DFT results

formula & method & remark & reaction energy (each species adsorbed separately) [eV] \\
\hline
the reaction SiCl3CH2CHCH2* → SiCl2CH2CHCH2* + Cl* on Co/Si-terminated CoSi(100) & optB88-vdW//rev-vdW-DF2 & not checked against measurements; an adsorbed state has a lower form, perhaps behind a barrier & -1.07 \\